Calculations on a sheet of Sb2Se3 (space group Pnma) (2 layers) with PET-MAD-S 1.6+D3(BJ) (machine-learned potential) yield a cleavage energy of 0.43 J/m2.
Calculations on a 2D sheet of YBiTe3 (space group #160) (N = 2 layers) with PBE+D3(BJ) yield a cleavage energy of 0.57 J/m2.
With vdW-DF-C09, we obtain for a 2D sheet of VOClBr (space group #44) (N = 2 layers) a cleavage energy of 0.41 J/m2.
With PBE+D3(BJ), we obtain for a 2D sheet of 1T-TiSe2 (space group #164) (N = 2 layers) a cleavage energy of 0.60 J/m2.
Calculations on a sheet of Hg2PBr (space group R3m) (1 layer) with DFT (LDA) yield a cleavage energy of 0.23 J/m2.
Calculations on a sheet of 1T-PtSe2 (space group P-3m1) (1 layer) with rev-vdW-DF2 yield a cleavage energy of 0.38 J/m2.
With PBE+D3(BJ), we obtain for a sheet of HfTiS2Se2 (space group Pm) (2 layers) a cleavage energy of 0.48 J/m2.
Calculations on a 2D sheet of InS (space group #12) (N = 2 layers) with PBE+D3(BJ) yield a cleavage energy of 0.55 J/m2.
Calculations on a 2D sheet of rhombohedral Bi2Se3 (1 ML) with r2SCAN+D3(BJ) yield a cleavage energy of 0.31 J/m2.
With PBE+D4, we obtain for a 2D sheet of Bi2Sb2Se3Te3 (space group #6) (1 ML) a cleavage energy of 0.45 J/m2.
Calculations on a 2D sheet of SrSbSe2F (space group #129) (1 ML) with r2SCAN+D3(BJ) yield a cleavage energy of 0.51 J/m2.
Calculations on a sheet of HfZrSn2S8 (space group Pm) (2 layers) with r2SCAN+D3(BJ) yield a cleavage energy of 0.32 J/m2.
Calculations on a 2D sheet of Ge2Bi2Se5 (space group #164) (N = 2 layers) with r2SCAN+rVV10 yield a cleavage energy of 0.29 J/m2.
With PBE+D3(BJ), we obtain for a sheet of MoSSe (space group P63mc) (3 layers) a cleavage energy of 0.63 J/m2.
Calculations on a 2D sheet of Bi2Te2S (space group #166) (N = 3 layers) with PET-OMat-S+D3(BJ) (machine-learned potential) yield a cleavage energy of 0.37 J/m2.
Calculations on a 2D sheet of BN (space group #187) (N = 2 layers) with PET-OMat-S (machine-learned potential) (remark: doubtful: it includes the strain energy of another functional's geometry) yield a cleavage energy of -0.07 J/m2.